{"formula": "amorphous InGaZnO4 of low density (5.24 g/cm³)", "case": "Ga atom (neighbours O at 1.82, 1.82 and 1.83 Å; H at 1.63 Å; nearest metal Zn at 2.66 Å; 1.63 Å from the defect) at interstitial H (charge -1; as H on metal; nearest metals Ga at 1.6 Å, Zn at 1.7 Å, In at 3.3 Å, Ga at 3.4 Å and In at 3.4 Å)", "xc": "r²SCAN", "remark": "such values missed their lab check; a learned potential made the glass; usually not the lowest form at this charge; the sign means little, as η is near 1", "⁷¹Ga quadrupolar coupling constant C_Q [MHz]": -7.9, "asymmetry parameter η of the electric field gradient tensor": 0.88}